DFT results

PBE+D3(BJ) predicts that NiIrCl6 [C2] has an E_f of -0.62 eV atom⁻¹.

PBEsol gives Nb3WO8 [P2/m] (under uniaxial strain of -1% in the [010] direction) an a-axis lattice constant of 4.955 Å, a lattice parameter b of 2.789 Å, a lattice constant c of 9.928 Å, a density ρ of 7.149 g/cm^3, a mean nearest-neighbour distance of 1.992 Å and a minimum distance from O to its nearest neighbors of 1.959 Å.

r2SCAN gives Sn4Pb9Si3 [P3m1] an average volume per atom of 35.5 Å^3/atom.

PBE gives Ga3ScO6 [Cm] (with the lattice vectors of Ga3AlO6) a calculated band-gap energy of 3.13 eV.